Calculated properties

At the LDA level, HfAuAgLi2S4 [#23] shows an electron band mass of 0.33 m0.

According to PBEsol, ordered Na0.25Li0.75HSe [#5] has an electron band mass of 0.36 m0.

At the TASK level, ScAuFr2Br2Cl4 [#139] shows an electron band mass of 0.51 m0.

At the PBEsol level, Sc2InAuO6 [P-1] (remark: doubtful: two programs disagree under PBEsol) shows an electron band mass of 2.31 m0.

According to r2SCAN, AuRb2H5 [#107] has an electron band mass of 0.96 m0.

At the r2SCAN-L level, ordered Sr0.5Ca0.5PbTe0.5Se1.5 [#6] shows an electron band mass of 0.25 m0.

According to PBEsol, VAu3Te4 [#215] (remark: doubtful) has an electron band mass of 1.33 m0.

At the PBEsol level, Ag2CsF3 [#71] shows an electron band mass of 0.43 m0.

According to PBEsol, ordered Rb0.5Na0.5AgTe [#164] has an electron band mass of 0.06 m0.

According to PBEsol, ordered CuAl0.5Ga0.5I4 [#5] (remark: doubtful) has an electron band mass of 0.77 m0.

At the HSE06 level, Sn5Al6 [#167] shows an electron band mass of 0.18 m0.

At the HSE06 level, MgZn6S6Se [#160] shows an electron band mass of 0.20 m0.

According to PBEsol, AuLiH2 [#166] has an electron band mass of 0.08 m0.

According to WC, SrPH [#160] has an electron band mass of 0.38 m0.

At the r2SCAN level, ordered YIn1.5Ga1.5N4 [#156] shows an electron band mass of 0.16 m0.

At the r2SCAN+D3(BJ)-ATM level, Mg5CaP4 [#164] shows an electron band mass of 0.46 m0.

According to r2SCAN, KLiZnSe2 [I-4m2] has an electron band mass of 0.22 m0.

According to r2SCAN, LuInRb2S4 [#10] has an electron band mass of 0.40 m0.

According to r2SCAN, SrSnSe2 [R-3m] has an electron band mass of 0.24 m0.

At the r2SCAN level, ordered SrS0.75Se0.25 [#221] shows an electron band mass of 0.41 m0.

According to WC, ScLaRb2S4 [#164] has an electron band mass of 0.82 m0.

At the HSE06 level, HgBa2AsSb [#11] (remark: doubtful) shows an electron band mass of 0.46 m0.

According to SCAN+rVV10, ordered AlP0.2As0.2Sb0.6 [#160] has an electron band mass of 0.15 m0.

According to optB88-vdW, Ba3AsBr3 [#221] has an electron band mass of 0.36 m0.